DFT results

r2SCAN+D3(BJ)+SOC predicts that HfGe [Cmcm] has an electronic density of states near the Fermi level (within about 0.2 eV) of 0.290 states/eV per atom and an average Fermi velocity of 4.100 10⁵ m/s.
HSE06 hybrid DFT gives the (100) surface plane of V$_4$Ru$_4$Ni$_5$ [I4/m] (9.2 Å thin film) an electronic density of states near the Fermi level (within about 0.2 eV) of 0.449 states/eV per atom.
DFT-LDA predicts that a (010) film of CrPt$_5$ (~12 Å thick) has an electronic density of states near the Fermi level (within about 0.2 eV) of 1.323 states/eV per atom, a DOS spin polarization near E$_F$ of 42.88 % and a highest spin magnetic moment among all atomic sites of 2.200 μ_B.
r2SCAN meta-GGA predicts that the (100) surface plane of Hf$_6$FeNi [I4/mmm] (4.5 Å thin film) has an electronic density of states near the Fermi level (within about 0.2 eV) of 1.081 states/eV per atom.
rMS-RPBEl predicts that a (001) film of CrAl12 (about 8 Å thick, with Ga for the outermost Al) (remark: doubtful) has an electronic density of states near the Fermi level (within about 0.2 eV) of 0.347 states/eV per atom and a highest spin magnetic moment among all atomic sites of 1.657 μ_B.
GGA-PBEsol predicts that In$_2$PAs [P-6m2] has an electronic density of states near the Fermi level (within about 0.2 eV) of 0.355 states/eV per atom and an average Fermi velocity of 7.587 10⁵ m/s.
r2SCAN+SOC gives the (110) surface plane of HfZrBi [I4mm] (10.6 Å thin film) an electronic density of states near the Fermi level (within about 0.2 eV) of 1.083 states/eV per atom.
GGA-PBEsol gives the (11-20) surface plane of BaAuGa$_2$ [R-3m] (4.4 Å thin film) an electronic density of states near the Fermi level (within about 0.2 eV) of 1.081 states/eV per atom.
HSE06 hybrid DFT predicts that the (110) surface plane of La$_3$Ga$_2$Ge$_4$ [C2/m] (12.0 Å thin film) has an electronic density of states near the Fermi level (within about 0.2 eV) of 0.291 states/eV per atom.
GGA-PBEsol predicts that the (010) surface plane of AgAuCuSn [P2$_1$/m] (9.0 Å thin film) has an electronic density of states near the Fermi level (within about 0.2 eV) of 0.320 states/eV per atom.
DFT-LDA gives the (11-20) surface of Mn2Co2SiGe [P-6m2] (4.0 Å film) an electronic density of states near the Fermi level (within about 0.2 eV) of 1.091 states/eV per atom, a DOS spin polarization near E$_F$ of 1.28 % and a highest spin magnetic moment among all atomic sites of 2.409 μ_B.
r2SCAN meta-GGA gives the (110) surface plane of CaScZnGa [F-43m] (4.9 Å thin film) an electronic density of states near the Fermi level (within about 0.2 eV) of 0.658 states/eV per atom.
r2SCAN+SOC predicts that the (10-10) surface plane of LaRh$_2$ [P6$_3$/mmc] (4.6 Å thin film) has an electronic density of states near the Fermi level (within about 0.2 eV) of 1.251 states/eV per atom.
GGA-PBEsol gives BaZnIn$_3$ [I4mm] an electronic density of states near the Fermi level (within about 0.2 eV) of 0.357 states/eV per atom.
HISS+SOC predicts that the (110) surface plane of MgLaNiAl [Cmc2$_1$] (11.9 Å thin film) has an electronic density of states near the Fermi level (within about 0.2 eV) of 0.443 states/eV per atom.
GGA-PBEsol gives the (10-10) surface plane of Ti$_2$FeAl$_3$ [P6$_3$/mmc] (8.7 Å thin film) an electronic density of states near the Fermi level (within about 0.2 eV) of 1.091 states/eV per atom, a DOS spin polarization near E$_F$ of 3.34 % and a highest spin magnetic moment among all atomic sites of 0.421 μ_B.
rev-vdW-DF2 gives the (10-10) surface plane of NbW$_2$ [P-3m1] (15.6 Å thin film) an electronic density of states near the Fermi level (within about 0.2 eV) of 0.692 states/eV per atom.
r2SCAN+SOC gives the (001) surface plane of Pd$_4$Au$_2$Cu$_5$ [C2/m] (11.6 Å thin film) an electronic density of states near the Fermi level (within about 0.2 eV) of 0.341 states/eV per atom.
HSE06 hybrid DFT gives a (110) film of thorium monoselenide (~10 Å thick, outermost Th replaced by Hf) an electronic density of states near the Fermi level (within about 0.2 eV) of 0.406 states/eV per atom.
GGA-PBEsol gives the (10-11) surface plane of V$_7$W$_6$ [R-3m] (8.4 Å thin film) an electronic density of states near the Fermi level (within about 0.2 eV) of 1.198 states/eV per atom.
r2SCAN+rVV10 gives the (100) surface plane of Mn$_2$CoAl$_2$B$_2$ [Cmmm] (4.3 Å thin film) an electronic density of states near the Fermi level (within about 0.2 eV) of 0.381 states/eV per atom, a DOS spin polarization near E$_F$ of 14.74 % and a highest spin magnetic moment among all atomic sites of 3.264 μ_B.
GGA-PBEsol predicts that a (110) film of Ta$_2$AuAl (~8 Å thick) has an electronic density of states near the Fermi level (within about 0.2 eV) of 0.808 states/eV per atom.
GGA-PBEsol gives the (100) surface plane of Mg$_2$Ir$_2$Al [Immm] (5.8 Å thin film) an electronic density of states near the Fermi level (within about 0.2 eV) of 0.836 states/eV per atom.
GGA-PBEsol gives the (001) surface plane of Hf$_4$NbN$_4$ [I4/m] (9.1 Å thin film) an electronic density of states near the Fermi level (within about 0.2 eV) of 0.363 states/eV per atom.